{"compound": "β-Tl(100) surface", "system": "a half-occupied layer of Tl termination above Tl", "method": "DFT (r2SCAN)", "specific surface energy [J/m²]": 0.40, "observed": "Tl (phase not stated): mean surface energy = 0.562 J/m² (525 to 559 K)"}
{"compound": "CdIn₂SnAs₄ (cadmium indium tin arsenide)", "space_group": "I4̄2m", "system": "(001)-oriented surface, a half-occupied layer of In termination above 2 As", "method": "r2SCAN+rVV10", "specific surface energy [J/m²]": 0.84}
{"compound": "La₂PdAu₃Ge₄ (lanthanum palladium gold germanide)", "space_group": "P4mm", "system": "(112)-oriented surface, Au termination above Ge", "method": "DFT (r2SCAN)", "workfunction [eV]": 4.01}
{"compound": "Sc₃Rh₅B₂ (scandium rhodium boride)", "space_group": "P4/mbm", "system": "(210)-oriented surface, Sc₂Rh (out of Sc₃Rh₃) termination above Sc", "method": "DFT (r2SCAN)", "workfunction [eV]": 3.64}
{"compound": "ordered Rb₀.₅Li₀.₅Br(130) surface", "space_group": "Cmcm", "system": "Li termination above Rb, from the bulk band edges", "method": "r2SCAN+rVV10", "ionization potential [eV]": 6.12}
{"compound": "La₃NiAlS₇ (lanthanum nickel aluminum sulfide)", "space_group": "P6₃", "system": "(112̄0)-oriented surface, La termination above La", "method": "DFT (r2SCAN)", "occupied surface-state level above the bulk VBM [eV]": 0.23, "scalar surface stress ½ Tr f (positive if tensile) [N/m]": 0.4}
{"compound": "Ag₂SnTe₂Se", "space_group": "Cmc2₁", "system": "vanadium dopant on a Sn site, at the defect's most favorable μ limit", "method": "r2SCAN+rVV10 with HSE06 band edges", "charge-state +1 formation energy (E_F at the VB maximum) [eV]": 1.06, "charge-state 0 formation energy (E_F at the VB maximum) [eV]": 0.91, "charge-state -1 formation energy (E_F at the VB maximum) [eV]": 1.40}
{"compound": "BiAsN", "space_group": "Cm", "system": "(001) surface, ending in Bi over As and, on the other side, ending in N over N", "method": "r2SCAN+rVV10", "average surface energy of the two slab faces [J/m²]": 0.069, "cleavage energy [meV Å⁻²]": 8.7, "mean tensile surface stress averaged over in-plane directions [N/m]": 0.0}